Within PBEsol+SOC + Landauer transport, F at the Σ5 (001) twist grain boundary in fcc Ir (substituting for Ir, 2.71 solute atoms per nm²) (remark: the same calculation in r2SCAN missed its lab check on pure metals' clean boundaries; the solute changed the boundary's structure; may not be converged) is found to have a specific resistance added to the clean boundary's of 0.135 fΩ m², a specific resistance of 0.747 fΩ m², a mean electron reflection probability of 59.0 % and a Landauer conductance per area of 0.7890 ×10¹⁵ S/m². Within PBEsol + Landauer transport, Cu at the Σ3 (111)[1-10] symmetric tilt grain boundary in bcc W (interstitial, 1.44 solute atoms per nm²) (remark: the same calculation in r2SCAN missed its lab check on pure metals' clean boundaries; may not be converged) is found to have a specific resistance added to the clean boundary's of -0.21 fΩ m², a specific resistance of 1.21 fΩ m², a mean electron reflection probability of 52.8 % and a Landauer conductance per area of 0.4380 ×10¹⁵ S/m².